intermetallic VNi [P4/mmm]
functional: LDA
calculated band gap: 0.0 eV

scandium aluminum nitride (Sc4Al3N7) [R3m]
functional: r2SCAN
remark: without LO-TO splitting
highest zone-center phonon frequency: 762 cm⁻¹

Hf2VCN2 [Cm]
functional: PBEsol
volume: 11 Å³ per atom

Hf2Mo3Pt [R-3m]
functional: HSE06
remark: without LO-TO splitting
highest zone-center phonon frequency: 290 cm⁻¹